Simulation summary

We ran r2SCAN on tetragonal Ba1 Na2 Se4 Si1 (I-42m) and found that its atomic volume is 26.5 A^3/atom.
When KRu2P2 (I4/mmm) is calculated with r2SCAN, the atomic volume is 20.1 A^3/atom.